DFT results

We ran HSE06 on rhombohedral SrCa5W2O12 [R3, no. 146] (remark: without LO-TO splitting) and found that its highest zone-center phonon is 839 cm⁻¹.